Formula; Space group; System; Theory; Remark; Result
BaGe2O5; Cmce; N on O's site, site 8f at 0 0.17 0.4; r²SCAN with HSE06 band edges; -; "zero phonon line (electron capture at charge 0) 2.17 eV; relaxation energy (electron capture at charge 0) 0.93 eV; mean phonon energy (electron capture at charge 0) 60 meV; lower bound on the Huang Rhys factor (electron capture at charge 0) 15.7; classical barrier to nonradiative capture (electron capture at charge 0) 0.41 eV; emission peak if radiative (electron capture at charge 0) 1.23 eV"
rhombohedral Ba2Zr7O16; No. 148; barium interstitial; HSE06; further charges may be stable; "transition level above valence band (+2/+1) 4.27 eV; transition level below conduction band (+2/+1) 1.16 eV"
triclinic C15H16AgN3O3S(100) surface; No. 2; terminated by H (out of CH3S) over half a plane of H, C, half a plane of H, CH2S (out of CH3S) and C; r²SCAN+rVV10; -; tensile surface stress averaged over directions 0.0 N/m
monoclinic MgRuO4(110) surface; No. 13; terminated by 4 O over Mg2Ru2, from the bulk band edges; HSE06; -; ionization energy 7.21 eV